Computed values

| Crystal | Space group | Case | experiment | Functional | Result |
|---|---|---|---|---|---|
| Au1 O2 Y1 | R-3m, rhombohedral | temperature: 300, grain: 20 | - | Boltzmann equation in r²SCAN | direction-averaged lattice contribution to the thermal conductivity at 300 K from Boltzmann transport theory at the r2SCAN level 5.12 W/(m K); r2SCAN BTE phonon thermal conductivity κ_ph in the direction of poorest heat conduction at 300 K 4.03 W/(m K); max/min LTC anisotropy at 300 K (DFT-r2SCAN + BTE) 1.40; average phonon linewidth-to-frequency ratio at 300 K from the Boltzmann transport equation with r2SCAN 5.5 %; ratio of coherence conductivity κ_c to total lattice thermal conductivity κ_L at 300 K (BTE with the r2SCAN functional) 3 %; r2SCAN κ_ph at 300 K for a crystallite size of 20 nm 3.2 W/(m K) |
| Cs2 Ge2 Se5 | C2/c, monoclinic | temperature: 300 | - | Boltzmann equation in r²SCAN+rVV10 | direction-averaged lattice contribution to the thermal conductivity at 300 K from Boltzmann transport theory at the r2SCAN level 0.27 W/(m K); r2SCAN BTE phonon thermal conductivity κ_ph in the direction of poorest heat conduction at 300 K 0.21 W/(m K); max/min LTC anisotropy at 300 K (DFT-r2SCAN + BTE) 1.62; mean relative phonon linewidth at 300 K (dispersion-corrected r2SCAN) 4.1 %; proportion of κ_lat due to interband phonon tunnelling at 300 K (r2SCAN with vdW interactions) 47 % |
| NbS2Cl2 | P-1 | temperature: 300 | - | Boltzmann equation in r²SCAN+D4 | direction-averaged lattice contribution to the thermal conductivity at 300 K from Boltzmann transport theory at the r2SCAN level 7.01 W/(m K); r2SCAN BTE phonon thermal conductivity κ_ph in the direction of poorest heat conduction at 300 K 1.08 W/(m K); ratio of coherence conductivity κ_c to total lattice thermal conductivity κ_L at 300 K (BTE with the r2SCAN functional) 1 % |
| chalcopyrite AgGaS2 | I-42d | temperature: 300 | thermal conductivity 1.4 W/(m K) (chalcopyrite) | Boltzmann equation in r²SCAN | direction-averaged lattice contribution to the thermal conductivity at 300 K from Boltzmann transport theory at the r2SCAN level 1.05 W/(m K) |
| Br1 I1 Zr1 | P-3m1, trigonal | temperature: 300 | - | Boltzmann equation in r²SCAN+rVV10 | direction-averaged lattice contribution to the thermal conductivity at 300 K from Boltzmann transport theory at the r2SCAN level 10.52 W/(m K) |
| Ga2 Hf1 Se4 | P-3m1, trigonal | temperature: 300 | - | Boltzmann equation in r²SCAN+D4 | direction-averaged lattice contribution to the thermal conductivity at 300 K from Boltzmann transport theory at the r2SCAN level 9.41 W/(m K) |
| Li1 Na1 S2 Zn1 | P3m1, trigonal | temperature: 300 | - | Boltzmann equation in r²SCAN | direction-averaged lattice contribution to the thermal conductivity at 300 K from Boltzmann transport theory at the r2SCAN level 3.39 W/(m K); ratio of coherence conductivity κ_c to total lattice thermal conductivity κ_L at 300 K (BTE with the r2SCAN functional) 3 % |
| Na2SeO4 | Fddd | temperature: 300 | - | Boltzmann equation in r²SCAN | direction-averaged lattice contribution to the thermal conductivity at 300 K from Boltzmann transport theory at the r2SCAN level 1.74 W/(m K) |
| Sm2OTeF2 | P63/m | temperature: 300 | - | Boltzmann equation in r²SCAN | direction-averaged lattice contribution to the thermal conductivity at 300 K from Boltzmann transport theory at the r2SCAN level 2.09 W/(m K); lowest directional κ_L at 300 K (r2SCAN) 1.50 W/(m K); ratio of the largest to the smallest principal lattice thermal conductivity at 300 K calculated with r2SCAN 2.2; mean relative phonon linewidth at 300 K (r2SCAN) 2.7 %; ratio of coherence conductivity κ_c to total lattice thermal conductivity κ_L at 300 K (BTE with the r2SCAN functional) 16 % |
| K1 La2 O6 Pa1 | P63/mmc, hexagonal | temperature: 300 | - | Boltzmann equation in r²SCAN | direction-averaged lattice contribution to the thermal conductivity at 300 K from Boltzmann transport theory at the r2SCAN level 4.09 W/(m K) |
| C3 Co1 N3 Sr3 | P63/m, hexagonal | temperature: 300 | - | Boltzmann equation in r²SCAN | direction-averaged lattice contribution to the thermal conductivity at 300 K from Boltzmann transport theory at the r2SCAN level 2.15 W/(m K) |
| Cu2 Li1 S4 V1 | P-42m, tetragonal | temperature: 300 | - | Boltzmann equation in r²SCAN | direction-averaged lattice contribution to the thermal conductivity at 300 K from Boltzmann transport theory at the r2SCAN level 5.77 W/(m K); lowest directional κ_L at 300 K (r2SCAN) 1.98 W/(m K); ratio of the largest to the smallest principal lattice thermal conductivity at 300 K calculated with r2SCAN 3.9; mean relative phonon linewidth at 300 K (r2SCAN) 2.4 %; ratio of coherence conductivity κ_c to total lattice thermal conductivity κ_L at 300 K (BTE with the r2SCAN functional) 3 % |